First-principles data

1. KSrAs [P4/nmm]: HSE06 hybrid DFT average volume per atom 38.3 Å3/atom
2. Y2STeH2 [P-3m1]: GGA-PBEsol crystallographic density D_x 5.685 g/cm³, average distance from each atom to its closest neighbor 2.445 Å, a-axis lattice constant 3.818 Å, length of lattice vector c 7.855 Å, average distance from the Y site to its 3 nearest neighbors 2.207 Å
3. MoCrB4 [P6/mmm]: r2SCAN meta-GGA net magnetization 0.37 Bohr magnetons per atom
4. Sc3Y5Sb8 [R-3m]: GGA-PBEsol average volume per atom 27.1 Å3/atom
5. Ag [R-3m]: HSE06 hybrid DFT calculated band gap 0.00 eV; vs lab value: Ag (phase not stated): band gap 0 eV (a metal, no gap)
6. CsCu2P [I41/amd]: r2SCAN meta-GGA crystallographic density D_x 4.027 g/cm³, average distance from each atom to its closest neighbor 2.544 Å, a-axis lattice constant 7.513 Å, length of lattice vector c 8.504 Å, average distance from the Cu site to its 2 nearest neighbors 2.158 Å
7. Li3AsS3Te [R3m]: GGA-PBEsol average volume per atom 28.6 Å3/atom
8. TiLiTl2Cl6 [P-3m1]: optB88-vdW net magnetization 0.10 Bohr magnetons per atom
9. TaTiPtSe6 [Cm], at 2 GPa: rev-vdW-DF2 (remark: doubtful: this method may have relaxed the cell to another structure than the given one) near-Fermi-level density of states (DOS, window half-width ≈ 0.2 eV) 0.525 states/eV per atom
10. cubic double perovskite NbYBa2O6, +2.4% biaxial strain in the (001) plane, other dimensions held: GGA-PBEsol (remark: doubtful) m_e* 0.69 mₑ
11. SnGeSeTe [P2_1/m]: rev-vdW-DF2 average volume per atom 28.0 Å3/atom
12. TiNBr [R-3m]: r²SCAN+rVV10 m_e* 1.28 mₑ